Q: What does MACE-MPA-0 (machine-learned potential) give for NbRu2Zn (space group Fm-3m)?
A: The shear modulus (Hill average) is 102.4 GPa, the Young's modulus (Hill average) is 267.6 GPa, the elastic constant C11 is 354.9 GPa, the elastic constant C12 is 168.5 GPa, the elastic constant C44 is 109.1 GPa and the Poisson's ratio (Hill average) is 0.307.

Q: What does BEEF-vdW give for BaSrHgGe (space group F-43m) (on the lattice of BaSrHgSn)?
A: The bulk modulus is 19 GPa.

Task: estimate the DFT-HSE06 result for MnSnS4 (space group P2/m) (spins alternating (100) planes).
Answer: largest spin moment on one atom 3.558 μB

Q: What does MACE-MPA-0 (machine-learned potential) give for Ta2MoSiC4 (space group #156)?
A: The volume is 12.8 Å³/atom.

Q: What does DFT-PBEsol give for AgSn2InTe4 (space group #65)?
A: The volume is 28.4 Å³/atom.

Q: What does DFT-PBEsol give for TaWMo3 (space group #8) ((001) biaxial strain, ε = -2.4%)?
A: The volume is 15.5 Å³/atom.

Task: estimate the HSE06+D3(BJ) result for C12H4P2Se2 (space group #2) (remark: doubtful).
Answer: mean electron mass 1.63 m_e

Q: What does DFT-r2SCAN give for Ta9Ir (space group C2/m)?
A: The density of states within about 0.2 eV of the Fermi level is 0.852 states/eV per atom.

Task: estimate the DFT (LDA) result for Pt3Ni5 (space group #160) (spin-polarized, FM).
Answer: density of states within about 0.4 eV of the Fermi level 1.595 states/eV per atom, spin polarisation near the Fermi level -52.20 % and largest spin moment on one atom 0.742 μB

Q: What does N12 give for MnPt4CoNi3 (space group #44)?
A: The computed band gap is 0.00 eV.

Q: What does DFT-PBEsol give for Ti2Mn2Pd2AlGe (space group #115)?
A: The energy of formation is -0.45 eV/atom.

Q: What does DFT-r2SCAN give for Ga5P2AsSb2 (space group #160) (in the Al5P2AsSb2 lattice)?
A: The computed band gap is 0.00 eV.

Task: estimate the DFT-HSE06 result for InGaAl3Sb5 (space group #160) ((0001) biaxial strain, ε = +1.5%).
Answer: computed smallest direct gap 0.730 eV

Q: What does DFT-r2SCAN give for K4Cd4As2BiSb (space group I4mm) (-3.6% biaxial strain in the (110) plane)?
A: The energy relative to the unstrained cell is 16.25 meV/atom and the mean in-plane stress, positive in tension is -2.581 GPa.

Task: estimate the HSE06+D3(BJ) result for VNbO5 (space group #129) ([100] axis strained uniaxially by -0.75%).
Answer: computed smallest direct gap 2.814 eV

Task: estimate the DFT-PBEsol result for AgScSiSe4 (space group #82).
Answer: mean electron mass 0.69 m_e

Task: estimate the DFT-r2SCAN result for LaTaN2O (space group #69) ([100] axis strained uniaxially by -3%).
Answer: longest distance from O to its first shell of neighbours 1.992 Å and mean transverse strain 0.627 %

Q: What does mTASK give for ZrSi2 (space group #63)?
A: The density of states within about 0.2 eV of the Fermi level is 0.197 states/eV per atom.

Q: What does SOGGA11 give for Cu6Hf2TaAs6 (space group #162)?
A: The density of states within about 0.4 eV of the Fermi level is 0.349 states/eV per atom.

Q: What does BLYP give for ordered Sr0.25Ca0.75Au (space group #156)?
A: The density of states within about 0.2 eV of the Fermi level is 0.462 states/eV per atom.

Task: estimate the DFT-PBEsol result for MgMn4S3Se2 (space group #160) (in the MgCd4S3Se2 lattice).
Answer: shear modulus (Hill average) 17.75 GPa, Young's modulus (Hill average) 45.87 GPa, elastic constant C11 63.87 GPa, elastic constant C12 24.77 GPa, elastic constant C13 21.05 GPa and elastic constant C33 69.72 GPa

Task: estimate the mBEEF result for Cs6OSe2 (space group P-3m1) (at 1.5 GPa).
Answer: computed band gap 2.63 eV

Task: estimate the DFT-PBEsol result for SrNiSi2 (space group #63).
Answer: volume 17.8 Å³/atom

Task: estimate the DFT-PBEsol result for TiRu5Al4 (space group P4/mmm) (at 5 GPa).
Answer: density of states within about 0.2 eV of the Fermi level 0.737 states/eV per atom